solid Pt(C9H5F5NO)2 (C9H5F5NO has SMILES [O-]C(=Cc1ccccn1)C(F)(F)C(F)(F)F), hypothetical molecular crystal, P21/c, primitive cell containing 2 f.u., structure prototype: the Pd analog by rev-vdW-DF2 -> lowest zone-center optical phonon frequency 23 cm^-1